{"compound": "monoclinic Bi1 Na1 O6 Zr2", "space_group": "C2/m", "system": "neutral native Na interstitial (Naᵢ), simulation box of 30 atoms", "method": "DFT-HSE06", "calculated widest gap near the Fermi level [eV]": 2.222, "calculated gap between filled and empty levels [eV]": 1.528, "net spin moment of the cell [μB]": 1, "largest spin moment on one atom [μB]": 0.154}
{"compound": "Ca2MgAg3Al4", "space_group": "P-4m2", "system": "neutral Al-on-Ag antisite (5-fold site), 30-atom cell", "method": "mBEEF", "density of states within about 0.4 eV of the Fermi level [states/eV per atom]": 0.437}
{"compound": "PbGe2Br6", "space_group": "C2/m", "method": "r2SCAN+rVV10", "remark": "doubtful", "hole mass (harmonic mean over directions) [m_e]": 1.073}
{"compound": "In4AlP2Sb3", "space_group": "Imm2", "system": "(010) surface, 6.6 Å film", "method": "DFT-PBEsol", "surface energy [J/m²]": 0.57}
{"compound": "orthorhombic Mg1 Se2 Zn1", "space_group": "Pmn2₁", "method": "DFT-PBEsol", "lowest optical phonon at the zone centre (negative if imaginary) [cm⁻¹]": 57.50}
{"compound": "Sc2PdZn5", "space_group": "P21/m", "system": "neutral Zn vacancy (10-fold site), 32-atom cell, from the pure elements", "method": "DFT-r2SCAN", "remark": "doubtful: it includes the strain energy of another functional's geometry", "formation energy [eV]": 0.60}
{"compound": "monoclinic Ge2 O8 Ti1 Zr1", "space_group": "Cm", "system": "neutral H interstitial (Hᵢ), 36-site supercell, all Δμ = 0 relative to the elemental phases", "method": "MS1", "remark": "doubtful: it includes the strain energy of another functional's geometry", "formation energy [eV]": 0.82}
{"compound": "willemite-II Si₃N₄", "system": "neutral vacant N site (VN), simulation box of 28 atoms", "method": "DFT-PBEsol", "net spin moment of the cell [μB]": 1, "largest spin moment on one atom [μB]": 0.098}
{"compound": "LaCoIr", "space_group": "Imma", "method": "DFT-PBEsol", "bulk modulus [GPa]": 163}
{"compound": "monoclinic Cd1 S1 Se2 Te1 Zn3", "space_group": "Pm", "method": "PBEsol+D3(BJ)", "remark": "doubtful: it includes the strain energy of another functional's geometry", "energy of mixing from Cd4SSe2Te and Zn4SSe2Te in the Amm2 structure [meV/atom]": 17.24}
{"compound": "orthorhombic Al5 Ru6 Ti1", "space_group": "Cmmm", "system": "(010) face, thickness t = 12.7 Å", "method": "DFT-PBEsol", "work function [eV]": 4.77}
{"compound": "PuSb", "space_group": "Fm-3m", "system": "(001) surface, 15.3 Å film", "method": "DFT-PBEsol", "surface energy [J/m²]": 0.75}
{"compound": "tetragonal Ir1 Rh3", "space_group": "I4/mmm", "system": "(100) face, thickness t = 9.5 Å", "method": "DFT-r2SCAN", "mean distance to the nearest neighbour [Å]": 2.626, "distance between the film's outermost nuclei [Å]": 7.525, "shortest distance between two atoms [Å]": 2.601}
{"compound": "hexagonal Fe5 Si3", "space_group": "P6₃/mcm", "system": "Ni substitutional on Si (NiSi), substituted fraction x = 1/12", "method": "HSEsol", "density of states within about 0.4 eV of the Fermi level [states/eV per atom]": 0.255, "spin polarisation near the Fermi level [%]": -33.18, "net spin moment of the cell [μB]": 47.78, "largest spin moment on one atom [μB]": 3.121}
{"compound": "monoclinic Cd2 Mg1 O4 Zn1", "space_group": "Cm", "method": "DFT-r2SCAN", "formation energy [eV per atom]": -1.68}
{"compound": "Ag5Al3", "system": "(100) film, about 9 Å thick ({103} on the underlying tetragonal axes), with Cu for the outermost Ag", "method": "DFT-PBEsol", "density of states within about 0.2 eV of the Fermi level [states/eV per atom]": 0.325}
{"compound": "hexagonal Ge2 Ni3 Pd3 Si1", "space_group": "P6̄2m", "system": "(101̄0) face, thickness t = 21.5 Å", "method": "DFT-r2SCAN", "mean distance to the nearest neighbour [Å]": 2.369, "distance between the film's outermost nuclei [Å]": 19.97, "shortest distance between two atoms [Å]": 2.284}
{"compound": "tetragonal Au1 Br4 Cl2 Cs2 Cu1", "space_group": "I4/mmm", "method": "DFT-r2SCAN", "calculated widest gap near the Fermi level [eV]": 1.846, "calculated gap between filled and empty levels [eV]": 0.561}
{"compound": "triclinic C3 Cu2 S3", "space_group": "P1̄", "method": "DFT (LDA)", "density of states within about 0.4 eV of the Fermi level [states/eV per atom]": 0.242}
{"compound": "Zr6CoAs2", "space_group": "P31m", "system": "neutral As vacancy, 27-atom cell", "method": "DFT-r2SCAN", "mean outward shift of the defect site's first shell of neighbours [Å]": 0.037, "largest shift of a host atom [Å]": 0.089}
{"compound": "tetragonal Ni2 Pt1 Rh1", "space_group": "P4mm", "system": "(110) face, thickness t = 3.8 Å", "method": "vdW-DF2", "remark": "doubtful: it includes the strain energy of another functional's geometry", "surface energy [J/m²]": 1.66}
{"compound": "rhombohedral Ba1 Sb2 Th1", "space_group": "R3̄m", "system": "(112̄0) face, thickness t = 9.2 Å", "method": "DFT-r2SCAN", "ionization potential [eV]": 3.75}
{"compound": "rhombohedral Ba₂BiTaO₆", "system": "Zn substitutional on Bi (ZnBi), substituted fraction x = 1/4", "method": "MACE-MPA-0 (machine-learned potential)", "substitution energy [eV]": -0.14}
{"compound": "N1 Ti2 Zn1", "system": "film with its surfaces parallel to the (101̄0) planes, ca. 13 Å thick, outermost titanium exchanged for chromium", "method": "DFT-PBEsol", "net magnetic moment [μB per atom]": 0.27}